formula  symmetry  system  theory  remark  result
gas-phase dissociation PMe2(SMe) → PMe2 + SMe  -  -  CCSD(T)//ωB97X-D3(BJ)  not checked against measurements  BDE at 0 K 2.85 eV
α-cristobalite SiO2(101) with 4.9 single silanols per nm²  -  reaction O-H* + GeMe4 → O-GeMe3* + CH4 (first ligand exchange), 1.63 nm² cell  transition-state theory on rev-vdW-DF2//r²SCAN+rVV10  r2SCAN+rVV10 missed its lab check on barriers  log_10 r for barrier crossing from the gas phase (r in s⁻¹ per unoccupied site, p = 1 Torr, T = 100 °C) -14.1; log_10 r for barrier crossing from the gas phase (r in s⁻¹ per unoccupied site, p = 1 Torr, T = 200 °C) -10.9; log_10 r for barrier crossing from the gas phase (r in s⁻¹ per unoccupied site, p = 1 Torr, T = 300 °C) -8.7; log_10 r for barrier crossing from the gas phase (r in s⁻¹ per unoccupied site, p = 1 Torr, T = 400 °C) -7.2; lg(k/s⁻¹) for passage over the barrier from the adsorbed state at 100 °C -7.9; lg(k/s⁻¹) for passage over the barrier from the adsorbed state at 200 °C -3.8
amorphous indium gallium zinc oxide with an atomic ratio of In:Ga:Zn = 1:1:4  -  O atom (bonded to 1 In, 1 Ga and 1 Zn; 3.65 Å from the defect) at an O vacancy holding one H (charge +1; as H on metal; the missing O was bonded to 4 Zn; nearest metals Zn at 1.9 Å, Zn at 2.1 Å, Zn at 2.4 Å, Zn at 2.8 Å and Zn at 2.9 Å)  LAK on r²SCAN geometries  such values missed their lab check; a learned potential made the glass; the sign means little, as η is near 1  nuclear quadrupole coupling constant C_Q of ¹⁷O 3.91 MHz
gaseous IrCp(PMe3)⁻  -  doublet, anion of: (cyclopentadienyl)(trimethylphosphine)iridium  ωB97X-D3(BJ)  -  Hirshfeld charge on Ir -0.25 e; Hirshfeld charge of the cyclopentadienyl ligand -0.53 e; Hirshfeld charge on the trimethylphosphine ligand -0.22 e; integrated spin density on the Ir atom (Hirshfeld partitioning) 0.74; Hirshfeld α − β electron population of the cyclopentadienyl ligand 0.14; net spin population on the trimethylphosphane ligand from Hirshfeld partitioning 0.12
amorphous indium gallium zinc oxide with an atomic ratio of In:Ga:Zn = 1:3:6  -  Zn atom (bonded to 5 O at 1.90 to 2.48 Å), defect-free quenched configuration #1  DFT (r2SCAN)  such values missed their lab check; a learned potential made the glass; the sign means little, as η is near 1  electric quadrupole interaction constant C_Q(⁶⁷Zn) -14.0 MHz; ηQ 1
NH₂/NH-terminated β-Si₃N₄(0001) (6.0 NH₂ nm⁻², 6.0 NH nm⁻²)  -  reaction N-H* + SiH2Cl2 → N-SiH2Cl* + HCl (first ligand exchange), 1.50 nm² surface cell  transition-state theory on r²SCAN+rVV10  this method missed its lab check on barriers; the products lie above the transition state; the saddle may be that of another motion  common logarithm of the rate constant in s⁻¹ for the adsorbed reactant to cross the barrier at 300 °C 9.7; common logarithm of the rate constant in s⁻¹ for the adsorbed reactant to cross the barrier at 400 °C 10.1
gaseous Fe(C4H6)  -  name: (butadiene)iron  ωB97M-V//ωB97X-D3(BJ)  a ground state's spin is unsure; spin-contaminated  ΔE for anion relaxation from the neutral equilibrium structure -0.05 eV
Si  -  complex of a N interstitial and an O interstitial, charge 0, spin 1/2, about Cs symmetry, nucleus: O with 2 Si at 1.64 to 1.66 Å, part of the defect, 2.87 Å from the atom with the most spin  hybrid DFT (HSE06)  this charge is never the stable one  ¹⁷O isotropic hyperfine coupling constant -13.6 MHz; oxygen-17 anisotropic hyperfine constant b, defined by A∥ = a + 2b -0.30 MHz; ¹⁷O NQCC -4.98 MHz; quadrupolar asymmetry parameter ηQ 0.55; local spin population from Voronoi analysis 0.015 electrons; s-orbital spin population in the atom's PAW sphere 0.001 electrons
monoclinic HfO2  P21/c  interstitial Ru, net spin 2 μB at charge +2 and 1 μB at charge +1  hybrid DFT (HSE06)  the spin is unsure; such values missed their lab check  lattice relaxation energy in charge state +2, starting from the relaxed structure of charge state +1 0.87 eV; mean number of phonons emitted (Huang–Rhys factor) on relaxing in charge state +2 from the charge +1 geometry 18; effective vibrational quantum ħΩ at charge +2 along the generalized coordinate Q between charge states +2 and +1 40 meV; lattice relaxation energy in charge state +1, starting from the relaxed structure of charge state +2 0.86 eV; mean number of phonons emitted (Huang–Rhys factor) on relaxing in charge state +1 from the charge +2 geometry 18; effective vibrational quantum ħΩ at charge +1 along the generalized coordinate Q between charge states +2 and +1 39 meV
cerium-doped Hf₀.₅Zr₀.₅O₂ in the polar Pca2_1 phase, Ce on 25% of cation sites  -  zero external stress, one Hf₁₂Zr₁₂Ce₈O₆₄ SQS supercell, one domain, index 1 for the long axis and 3 for the polar axis, pointing along P relative to fluorite  DFT (LDA)  not checked against measurements; the polar phase is strongly distorted  stiffness matrix element C11 346 GPa; stiffness matrix element C22 403 GPa; stiffness matrix element C33 405 GPa; stiffness matrix element C23 160 GPa; stiffness matrix element C13 141 GPa; stiffness matrix element C12 152 GPa
Ga vacancy plus added H near the amorphous Al₂O₃/amorphous InGaZnO₄ interface  -  a-InGaZnO₄ side of interface 1, d = 2.2 Å  DFT (r2SCAN)  one site in one model; an unsure charge correction; the passivant doesn't stay bonded at the defect; includes a wider rearrangement of the stack; not checked against measurements  energy released on binding a free H atom, with the Fermi level at mid-gap of amorphous InGaZnO₄ 4.47 eV
first-order saddle point on the gas-phase protolysis pathway from SiCl(CH₃)₃ + N₂H₄ to SiCl(CH₃)₂(NHNH₂) + CH₄  -  via the spin-singlet route  ωB97X-D3(BJ)  -  length of the developing hydrogen–carbon bond 1.30 angstrom; Mayer bond order of the incipient H···C bond 0.48